DFT results

- C (carbon) (#227), point defect Se$_{\mathrm{C}}$, charge -1, spin 1/2, about Cs symmetry, nucleus: Se with 4 C at 1.84 to 1.87 Å, part of the defect and with the most spin: DD-PBE0 on HSE06 geometries (remark: this charge is never the stable one; probably depends on the cell's size; the isotropic part lacks core polarization) ⁷⁷Se isotropic hyperfine constant a$_{iso}$ -20.1 MHz, ⁷⁷Se anisotropic HFCC A$_{dip}$ (A∥ = A$_{iso}$ + 2A_dip) 123 MHz